1. PdSb$_2$ (No. 58): DFT (r2SCAN) N(E) within ~0.2 eV of E$_F$ 0.361 states/eV per atom
2. NbCd3 (Pm-3m): WC N(E) within ~0.2 eV of E$_F$ 0.442 states/eV per atom, ⟨v$_F$⟩ 4.615 10⁵ m/s
3. Mn3BiI3 (Pm): DFT (LDA) (remark: not the ground state) N(E) within ~0.2 eV of E$_F$ 0.980 states/eV per atom, spin polarization around the Fermi energy -80.96 %, maximum local spin moment 4.232 μ_B
4. tetra-auricupride (AuCu): hybrid DFT (HSE06) N(E) within ~0.2 eV of E$_F$ 0.217 states/eV per atom, ⟨v$_F$⟩ 11.69 10⁵ m/s
5. Y2Co2Cu (Immm): hybrid DFT (HSE06) (remark: doubtful: the cell isn't fully relaxed) N(E) within ~0.2 eV of E$_F$ 0.499 states/eV per atom, spin polarization around the Fermi energy -15.91 %, maximum local spin moment 1.741 μ_B
6. Zr$_4$Ag (No. 139): PBEsol+SOC N(E) within ~0.2 eV of E$_F$ 0.935 states/eV per atom
7. HfPdAgSi$_2$ (No. 119), cell parameters taken from HfPdCuSi$_2$: WC N(E) within ~0.2 eV of E$_F$ 0.280 states/eV per atom
8. SnCdSe$_2$ (No. 59), cell parameters taken from SnZnSe$_2$: rVV10 N(E) within ~0.2 eV of E$_F$ 0.047 states/eV per atom
9. LuNi4Sn (Cmmm): LDA+U+SOC N(E) within ~0.2 eV of E$_F$ 0.741 states/eV per atom
10. Ga$_3$AlNSb$_3$ (No. 25): rev-vdW-DF2 N(E) within ~0.2 eV of E$_F$ 0.228 states/eV per atom
11. MnCo (No. 51), +1% biaxial strain parallel to (001): DFT (PBEsol) N(E) within ~0.2 eV of E$_F$ 1.033 states/eV per atom, ⟨v$_F$⟩ 2.698 10⁵ m/s, strain energy 4.173 meV per atom, average in-plane stress (tensile positive) 6.325 GPa
12. NbV2CN2 (Amm2): DFT (r2SCAN) N(E) within ~0.2 eV of E$_F$ 0.573 states/eV per atom, Drude plasma energy ħω_p averaged over directions 3.249 eV, direction-averaged ρλ 13.11 10⁻¹⁶ Ω m²